reactant complex of the gas-phase reaction Hf(N(CH3)2)4 + SiH3NHSiH3 → Hf(N(SiH3)2)(N(CH3)2)3 + HN(CH3)2, singlet; second reactant: a molecular model of an imide bridge; surface modeled: silicon nitride; PBE0-D3(BJ)//ωB97X-D3(BJ) (remark: not checked against measurements); enthalpy at 298 K relative to the separated reactants: -40.9 kJ/mol
4H-SiC(0001) with a monolayer of OH (one on each top Si site), surface O atom (bonded to H and Si; accepting an H bond from O, donating an H bond to O; level with the surface's top heavy atom; one of 12 alike); PBEsol ΔSCF on r2SCAN+rVV10 geometries (remark: an idealized termination); core-level O 1s binding energy (from the vacuum level, calibrated to one measured line): 536.77 eV
reaction Al(acac)I2* → Al(acac)I* + I* on Al-terminated θ-CuAl2(001), acac: acetylacetonate; rev-vdW-DF2 (remark: this method missed its lab check); energy of the transition state relative to the gas-phase reactant: -2.20 eV
the gas-phase dissociation WO(OH)2⁻ → WO(OH) + OH⁻; ωB97M-V//ωB97X-D3(BJ) (remark: not checked against measurements); dissociation energy at 0 K: 4.50 eV
amorphous SiO2 with 4.1 Si-CH3 per nm², O atom (in a molecule with no bond to the surface; bonded to H and C; donating an H bond to O) of intact adsorbed CF3COOH, coverage 0.69 per nm²; PBEsol ΔSCF on r2SCAN+rVV10 geometries (remark: not checked against measurements; one small patch, and a learned potential made the glass); core-level O 1s binding-energy shift (relative to O bonded to H and C in gaseous CF3COOH): -2.19 eV
the transition state of the gas-phase ligand exchange Ru(dmpd)2 + Al(CH3)3 → Ru(dmpd)(CH3) + Al(dmpd)(CH3)2, singlet path, step 1 of 2; dmpd: 2,4-dimethylpentadienyl; ωB97X-D3(BJ); magnitude of the imaginary frequency: 106 cm-1; total Hirshfeld charge on the first reactant's atoms: 0.35 e
amorphous Al₂O₃ with 7.2 F atoms/nm², Xe atom (no bond to the surface) of reacted XeF2 (split into Xe (with no bond to the surface) and 2 × F (on Al)), coverage 0.90 per nm²; r2SCAN on r2SCAN+rVV10 geometries (remark: one small patch, and a learned potential made the glass; the surface is metastable, as it has a lower form; other products may be lower); Bader charge of Xe (ground state): 0.02 e; Bader charge of Xe (with the core hole, counting its charge): 0.98 e; adsorbate's gain of Bader electrons with the core hole (which overstates the charge transfer): 0.06
Nb segregant at the N-terminated Mo(110)/TiN(111) coincidence interface, one solute atom per 0.98 nm², matched at 14:13 surface cells, rotated by 0.8°, TiN strained by 0.2% and -2.7%; r2SCAN (remark: this method missed its lab check; an idealized interface, with no sites tried inside the TiN; the fracture surfaces are metastable); Rice-Wang change in the work of separation per solute atom (negative if embrittling) (solute on the Mo fracture surface): 0.48 eV; change in the work of separation per area (solute on the Mo fracture surface): 0.08 J/m²
low-density a-InGaZnO₄ (ρ = 5.53 g/cm³), In atom (bonded to 6 O; 2.83 Å from the defect) at interstitial H (charge +1; as a hydroxyl; nearest metals Ga at 2.5 Å, In at 2.7 Å, In at 2.7 Å, In at 2.8 Å and Zn at 3.1 Å); HSE06 on r2SCAN geometries (remark: such values missed their lab check, which had only other elements; a learned potential made the glass); quadrupole coupling C_Q of ¹¹⁵In: 207 MHz
β-Ga2O3 (C2/m) with Sn on 1.67% of the Ga sites (6.3×10²⁰ cm⁻³), periodic array of neutral dopants, site beside 6 O, at the undoped r2SCAN lattice, site symmetry m, no spin-orbit coupling; LAK on r2SCAN geometries (remark: the same calculation in HSE06 missed its lab check); rise of the absorption edge (undoped host with as many electrons in rigid bands): 0.828 eV; optical effective mass (undoped host with as many electrons in rigid bands): 0.393 m_e; unscreened plasma energy (undoped host with as many electrons in rigid bands): 1.49 eV
CH₂N₅(1−) (solvent: water), singlet; ligand, in any protonation state: 5-aminotetrazolate; B3LYP-D4/C-PCM with no outer waters; N-H bond length of the most positive H: 1.018 Å; zero-point energy: 131.9 kJ/mol
unsupported 6-cation-layer HfO₂ (100) slab cleaved from the antipolar Pbca phase, indexed on a 10.0 × 5.2 × 5.0 Å cell, with 2 × (O added as a peroxide) on each face per 26 Å² cell; r2SCAN+rVV10 (remark: not checked against measurements); surface stress along the cell's 5.04 Å edge (positive if tensile): 3.12 N/m; surface stress perpendicular to the cell's 5.04 Å edge (positive if tensile): 4.19 N/m; magnitude of the shear surface stress along the cell's 5.04 Å edge: 0.76 N/m